{"compound": "cubic CoSe₂(001) surface", "system": "11.7 Å thick film", "method": "r2SCAN", "magnetization M [μB/atom]": 0.33}